Computed values

r2SCAN+rVV10 predicts that orthorhombic Ba5SiBi2 [Pnma] has a volume per atom of 41.7 A^3/atom.
r2SCAN+rVV10 predicts that rhombohedral CsLi2LaI6 [R-3] has a V_zz at the Cs nucleus of -5.58 ×10²¹ V/m², a (V_xx − V_yy)/V_zz at the Cs site of 0.00, a magnitude of e²qQ/h at the Cs site of 0.463 MHz, a highest pure quadrupole resonance frequency of cesium of 0.099 MHz, a V_zz at the Li nucleus of 0.00 ×10²¹ V/m² and a V_zz at the La nucleus of 1.83 ×10²¹ V/m².
r²SCAN predicts that Ra2Am(BO3)2 [C2/m] has a magnetic moment of 0.64 μB per atom.
r²SCAN gives Pd8InAl2 [C2/m] an Al 3p orbital occupancy per atom of 2.0 and an occupied Al 3p band center relative to the Fermi level of -4.04 eV.